First-principles data

SCAN run on HCl (Pnma), at 1.5 GPa finished: calculated band gap = 6.5 eV
HSE run on TaPb2O4 (I4/mmm, No. 139) finished: calculated band gap = 0.0 eV
HISS run on Co2CrB4 (Immm, No. 71) finished: calculated band gap = 0.0 eV
r2SCAN+D3(BJ) run on Mo2TiS8 (P-3m1, No. 164) finished: calculated band gap = 0.4 eV
HSE run on PtLaSbO6 (P312, No. 149), (10-10) in-plane biaxial strain of -2.4%, no out-of-plane cell relaxation finished: calculated band gap = 4.3 eV
GGA-PBEsol run on Ir2Sc4Mg (R-3m, No. 166) finished: calculated band gap = 0.0 eV
GGA-PBEsol run on Ni8Zn5HgGe2 (Cmmm), +2.4% biaxial strain in the (001) plane, other dimensions held finished: calculated band gap = 0.0 eV
HSE run on AlB4NP4 (R3m), at 5 GPa finished: calculated band gap = 0.0 eV
LAK run on Ga2Ag2La (I4/mmm, No. 139) finished: calculated band gap = 0.0 eV
GW (G₀W₀@HSE06) run on Al2Ag2S3Te (C2, No. 5) finished: calculated band gap = 3.0 eV
GLLB-SC run on Al2Si2P3Br3, 2D sheet finished: calculated band gap = 4.3 eV
N12 run on ordered inverse spinel TiMg2O4 finished: calculated band gap = 3.4 eV